Simulation summary

According to a collision-limit estimate on ωB97M-V//PBE0-D3(BJ), the gas-phase reaction Ni(C2Me2)(CO)3 → Ni(CO)3 + butyne (C2Me2: 2-butyne, butyne: 2-butyne) (remark: not checked against measurements; at the collision or kT/h limit) has an upper limit of log10 k∞ (k∞ in s⁻¹) at 400 °C of 13.1.
According to one-shot HSE06 on r2SCAN+rVV10 orbitals and geometries, a free-standing (001) film of 3 cation layers cut from polar orthorhombic (Pca21) Hf0.5Zr0.5O2 (polar axis c, Hf and Zr in alternate planes, 1×2 cell, with 1 × (O²⁻ added on the positive face and O²⁻ taken off on the negative face) per 53 Å² cell, faces named by its polarization as cut) (remark: not checked against measurements) has an energy of the parent bulk crystal relative to the bulk monoclinic (P21/c) phase of 66.7 meV per cation.
At the optB88-vdW//rev-vdW-DF2 level, the reaction Rh(CH2CHCCH2)(Cp)* → Rh(Cp)* + CH2CHCCH2* on Rh(111) (remark: the same calculation in rev-vdW-DF2 missed its lab check) shows an activation energy from the adsorbed reactant of 0.10 eV.
According to PBEsol (partly with r2SCAN force constants) + T-matrix and Boltzmann transport, B on Zn's site in wurtzite ZnO (space group P63mc) (charge +1, no free-carrier scattering, 1e20 defects/cm³, averaged over directions) (remark: the same calculation in r2SCAN missed its lab check on dopants that give free carriers) has a lattice thermal conductivity κL at 300 K in the mass-only approximation for defect scattering of 41.3 W/(m·K).
According to rev-vdW-DF2//r2SCAN+rVV10, the etch step (*O)Si(CH3)3 + SF4(g) → (*O)SiF(CH3)2 + CH3(SF3)(g) (SF4 replacing CH3) on trimethylsilylated α-cristobalite SiO2(101) with 2.4 OSiMe3 and 2.4 OH per nm² (in-plane supercell area: 1.63 nm2) (remark: not checked against measurements) has an E_ads before reaction (negative = bound) of -0.24 eV, an energy of the separated products relative to the separated reactants of -1.90 eV, a lowest reaction energy found among the sites, separated reactants to separated products of -2.18 eV and a reaction energy from the separated reactants to the adsorbed products, before desorption of -2.41 eV.
At the DFT (PBEsol) level, antipolar orthorhombic Hf0.5Zr0.5O2 (space group Pbca) in which lanthanum and titanium substitute for 6.25% and 3.12% of the cations, respectively, and 1.56% of the oxygen sites are left empty to compensate (fully relaxed Zr15Hf14La2TiO63 supercell, one special quasi-random structure) (remark: not checked against measurements) shows an energy referenced to the polar Pca21 structure of -8.8 meV per formula unit.
According to LAK on r2SCAN+rVV10 geometries, V-doped 2H-WSe2 (P63/mmc) with 2% of W sites substituted (3.2×10²⁰ cm⁻³) (bulk layered material, ordered neutral dopants, lattice constants fixed at pristine r2SCAN+rVV10 values, SOC neglected) (remark: not checked against measurements) has a dopant scattering strength for holes 0.22 eV from the band edge at scattering vector 1.16 Å⁻¹, as rms matrix element times cell volume of 24 eV Å³.
According to rev-vdW-DF2, RuCl2 adsorbed on Ru/Si-terminated CsCl-type RuSi(110) has a shortest Ru–Si bond length between adsorbate and surface of 2.29 angstrom, a shortest Ru-Ru bond length at the adsorbate/surface interface of 2.81 angstrom, a shortest Cl–Ru bond length between adsorbate and surface of 2.48 angstrom and a Ru-Cl bond length of the adsorbed species of 2.31 angstrom.
At the ωB97M-V//PBE0-D3(BJ) level, gaseous PdCp2 (remark: a ground state's spin is unsure) shows an E(singlet) − E(triplet) of 7.7 kJ/mol.
At the LAK on r2SCAN geometries level, an O atom (bonded to 1 In and 2 Ga at 1.84 to 2.42 Å) in amorphous InGaZnO4 with a low mass density of 4.75 g cm⁻³ (undefected host, quenched structure no. 1) (remark: such values missed their lab check; a learned potential made the glass) shows a ¹⁷O quadrupole coupling C_Q (eQV_zz/h) of 4.47 MHz.
At the DD-PBE0 on HSE06 geometries level, Al on Si's site next to a vacancy of N in Si2N2O (space group Cmc21) (charge -1, spin 1/2, about C1 symmetry, nucleus: Al with 1 O at 1.73 Å and 2 N at 1.85 to 1.86 Å, part of the defect, 2.69 Å from the atom with the most spin) (remark: the isotropic part lacks core polarization) shows an a_iso(²⁷Al) of -42.0 MHz and a ²⁷Al anisotropic hyperfine constant b (A∥ = a + 2b) of 5.31 MHz.
At the HSE06 on r2SCAN geometries level, interstitial Cu in amorphous HfSiO4 (q = -1, midgap Fermi level, mean over the most stable site in each supercell) (remark: not checked against measurements; a learned potential made the glass) shows a dissolution energy with respect to a free Cu atom of 0.29 eV.
At the vdW-DF2 level, SiF4 adsorbed on bare Mo(110) (coverage 0.89 per nm², reacted: split into SiF3 (on Mo) and F (on Mo), 1 Si-F bond opened) (remark: the same calculation in r2SCAN+rVV10 missed its lab check; other products may be lower) shows a reactive adsorption energy relative to the gas-phase molecule (negative = exothermic) of -0.91 eV.
At the harmonic transition-state theory on rev-vdW-DF2 level, the reaction CH3NC* + O* → CH2NC* + OH* on Cu(111) (remark: this method missed its lab check on barriers) shows a common logarithm of the rate constant of the forward reaction in s⁻¹ per site, at 200 °C and unit coverages of 7.3, a common logarithm of the rate constant of the forward reaction in s⁻¹ per site, at 300 °C and unit coverages of 8.1, a common logarithm of the rate constant of the forward reaction in s⁻¹ per site, at 400 °C and unit coverages of 8.7 and a log10 of the reverse reaction rate per site in s⁻¹ at unit coverages and 300 °C of 10.1.
According to PBEsol on r2SCAN geometries, slip by 1/3[-1-123] on (11-22) in Ru (space group P63/mmc) (remark: not checked against measurements) has an unstable stacking energy, atoms relaxed only perpendicular to the fault plane of 2644 mJ/m².
According to transition-state theory on rev-vdW-DF2//r2SCAN+rVV10, MoCl5 adsorbed on a full inhibitor layer of bis(dimethylamino)dimethylsilane (bound by SiMe2(NMe2)2 → SiC4H12N* + C2H6N*; 1.1 per nm²) on clean TiN (100) facet (1.78 nm² periodic slab model) (remark: not checked against measurements; with estimated vibrations) has an activation energy of non-dissociative desorption at 400 °C (Arrhenius) of 3.44 eV, a log10[k_des,mol (s⁻¹)] at 250 °C of -13.8, a log10[k_des,mol (s⁻¹)] at 400 °C of -6.4 and a log10[k_des,mol (s⁻¹)] at 550 °C of -1.8.